crystal & space group & functional & energy of formation [eV/atom] \\
\hline
Ca2Ti3O8 & R-3m, No. 166 & r2SCAN+rVV10 & -3.42 \\
Ag3AuSb4Te4 & Pc, No. 7 & r2SCAN+rVV10 & -0.05 \\